First-principles data

| Crystal | Case | Theory | Remark | Specific resistance added to the clean boundary's [fΩ m²] | Specific resistance [fΩ m²] | Mean electron reflection probability (incident from the (-2 -13 5) grain) [%] | Mean electron reflection probability (incident from the (-3 -3 2) grain) [%] | Landauer conductance per area [×10¹⁵ S/m²] |
|---|---|---|---|---|---|---|---|---|
| C at the asymmetric 33.6° grain boundary (-2 -13 5)/(-3 -3 2) (Σ33) in bcc Mo | lowest arrangement found, 5.73 solute atoms per nm² | r²SCAN + Landauer transport | this method missed its lab check on pure metals' clean boundaries; a lower structure may exist | 0.219 | 1.06 | 56.5 | 55.9 | 0.5317 |